Calculated properties

| Compound | Case | Theory | Remark | Stable charge with the Fermi level at the VBM of Si0.75Ge0.25 [e] | Stable charge with the Fermi level at the CBM of Si0.75Ge0.25 [e] |
|---|---|---|---|---|---|
| Si dangling bond (backed by two Si and one O) with added O near the interface of SiO2 on Si0.75Ge0.25(001) strained to Si | 0.8 Å into the Si0.75Ge0.25 from interface 2 | HISS | one site in one model; shallow levels aren't counted; a lower structure may be missing; the passivant also bonds to other atoms | 0.00 | -1 |
| S on Si's site with added H near the interface of pseudomorphic Si0.75Ge0.25 on Si(001) | 3.3 Å into the Si0.75Ge0.25 from interface 1 | HSE | one site in one model; shallow levels aren't counted | 1 | 0.00 |